DFT results

We ran DFT-r2SCAN on Mg substituting for Na (site 1 of 2) in Na2AgPbCl6 in R3 (1 in 8) and found that its D(E) averaged from about 0.4 eV below to about 0.4 eV above EF is 0.315 states/eV per atom.
We ran r²SCAN+D3(BJ)-ATM on a Ti-on-Zn substitution in kesterite Cu2GeS4Zn (substituted fraction x = 1/4) and found that its substitution energy is -0.37 eV.
When a Sc-on-Pb substitution in pyrite-type O2Pb in #205 (substituted fraction x = 1/8) is calculated with r²SCAN+rVV10, the calculated energy gap between occupied and unoccupied states is 0.000 eV.
We ran WC on a (110) surface slab of In2MgSc3 (approximately 8 Å thick, with Tl on the outermost In sites) and found that its D(E) averaged from about 0.2 eV below to about 0.2 eV above EF is 1.344 states/eV per atom.
When a (11-20)-oriented F6GeLiRb surface in #149 (t_film = 7.8 Å) is calculated with DFT-PBEsol, the calculated smallest valence-to-conduction band gap at the same k-point is 3.275 eV.
When Ba5Cd6 in #187 is calculated with DFT-HSE06, the D(E) averaged from about 0.4 eV below to about 0.4 eV above EF is 0.777 states/eV per atom.
When a (0 0 1)-oriented F6ReSr surface in #225 (t_film = 13.0 Å) is calculated with DFT (LDA), the net magnetization is 0.38 Bohr magnetons per atom.
When FGaS in #156 is calculated with r²SCAN+D3(BJ), the a-axis length is 3.635 angstrom, the unit cell dimension c is 5.015 angstrom, the mass per unit volume is 3.495 g/cc, the average nearest-neighbor distance ⟨dNN⟩ is 1.934 angstrom and the mean interlayer distance is 5.015 angstrom.
When a neutral Zr vacancy (next to 3 C and 3 N) in Zr3NbC2N2 in P-6m2 (32-atom cell) is calculated with DFT-HSE06, the D(E) averaged from about 0.4 eV below to about 0.4 eV above EF is 0.232 states/eV per atom.
We ran DFT-r2SCAN on a (1 1 0)-oriented Al2CuPtRu2 surface in #123 (t_film = 4.3 Å) (remark: doubtful) and found that its D(E) averaged from about 0.2 eV below to about 0.2 eV above EF is 0.743 states/eV per atom.
We ran rigid-ion Morse (force field) on a (1 0 0)-oriented O6TiZr2 surface in #136 (t_film = 4.8 Å) and found that its γ_surf is 2.25 J/m2.
When Y2Rh5P2 in P4/mmm is calculated with DFT-r2SCAN, the a-axis length is 4.076 angstrom and the unit cell dimension c is 8.684 angstrom.
We ran N12 on neutral Sc on the Ga site (site 2 of 3) in Ga5InSc6 in #71 (pure-element reservoirs, 24-atom supercell) (remark: doubtful: it includes the strain energy of another functional's geometry) and found that its formation energy is 0.79 eV.
When Mn3Nb2Ti in #123 is calculated with DFT-PBEsol, the C13 is 122.7 GPa, the C33 is 419.3 GPa, the C44 is 60.32 GPa, the highest spin moment of any atom is 0.131 μ_B, the Voigt-Reuss-Hill Poisson ratio ν_VRH is 0.325 and the speed of sound (longitudinal, polycrystalline) is 6.444 km s⁻¹.
When Al4Ba2GeSi3 in #115 is calculated with optB88-vdW, the D(E) averaged from about 0.4 eV below to about 0.4 eV above EF is 0.331 states/eV per atom.
When a Cd-on-Zn substitution (site 3 of 5) in AgBa2Zn7 in #115 (substituted fraction x = 1/28) is calculated with r²SCAN+D4, the D(E) averaged from about 0.4 eV below to about 0.4 eV above EF is 0.573 states/eV per atom.
We ran DFT-r2SCAN on a Mo-on-Ru substitution in C54 Al2Ru (substituted fraction x = 1/8) and found that its a-axis length is 4.717 angstrom, its lattice constant b is 8.024 angstrom, its unit cell dimension c is 8.846 angstrom, its avg. dopant–NN distance (10 neighbors) is 2.673 angstrom and its relative variation of the volume per atom is 1.495 %.
When a vanadium-on-Ti substitution in C54 Si2Ti (substituted fraction x = 1/12) is calculated with HISS, the D(E) averaged from about 0.4 eV below to about 0.4 eV above EF is 0.254 states/eV per atom.
We ran GW (G0W0 from r²SCAN) on a (1 1 0)-oriented O4SnZn2 surface in #65 (t_film = 4.8 Å) and found that its calculated smallest valence-to-conduction band gap at the same k-point is 4.465 eV.
When neutral Tl on the Cs site in Cl6Cs2MnTl in #225 (40-atom simulation cell) is calculated with HSE12s, the net magnetic moment of the simulation cell (spin only) is 16 μ_B and the highest spin moment of any atom is 4.413 μ_B.
We ran r²SCAN+rVV10 on neutral Au on the Y site in Al4AuPt3Y2 in #115 (pure-element reservoirs, 30-atom supercell) and found that its formation energy is 3.47 eV.
When a (0001)-oriented FeNi3 surface in #194 (t_film = 6.0 Å) is calculated with r²SCAN+rVV10 (remark: doubtful), the spin polarisation in the vicinity of the Fermi level is -69.05 %.
When a Cd-on-Mg substitution (next to 3 In, 3 Ir, 4 Mg and 1 Ni) in In2IrMg4Ni in #187 (substituted fraction x = 1/16) is calculated with DFT-HSE06 (remark: doubtful: it includes the strain energy of another functional's geometry), the substitution energy is 0.24 eV.
We ran r²SCAN+rVV10 on a nanosheet of CoI3 in #12 (2-layer) and found that its calculated energy gap is 1.06 eV.